First-principles data

low-density a-InGaZnO<sub>4</sub> (ρ = 5.24 g/cm³), In atom (bonded to 5 O; to 6 O without the defect; 2.97 Å from the defect) at interstitial H (charge +1; as a hydroxyl; nearest metals In at 2.8 Å, Zn at 2.9 Å, In at 3.0 Å, Zn at 3.0 Å and In at 3.1 Å) by DFT-r2SCAN (remark: not checked against measurements; a learned potential made the glass; includes a lasting rearrangement of the glass; without the cell's charged background, about 0.2 eV higher per unit of positive charge; with the core hole its sign may differ) → In 1s binding energy shift in the initial-state approximation, relative to the In mean in the pristine film 0.20 eV, initial-state ΔBE(In 1s) vs. the same atom without the defect 0.30 eV